HISS predicts that MgScSe₂ [R3̄m] (remark: without LO-TO splitting) has a top zone-centre optical mode of 271 1/cm.